Calculated properties

Crystal	Case	Method	Remark	Leaving-group distance d(Nb–O_lg) at the attacked Nb [Å]	Distance between the attacked Nb and the O of the molecule [Å]	Distance of the transferred hydrogen atom from the molecule's oxygen atom [Å]	Distance of the transferred hydrogen atom from the leaving oxygen atom [Å]
Nb2O5 glass	reaction Nb-O + CH3OH → Nb-OCH3 + H-O of one molecule with one Nb-O bond, reactant state with the molecule at one representative scissile bond (2.15 Å), target Nb centre bound to 6 O, leaving-group O bound to 3 Nb at 118° and 131° to the scissile bond	r2SCAN+rVV10	a learned potential made the glass; other bonds change too	2.17	4.35	1.00	4.21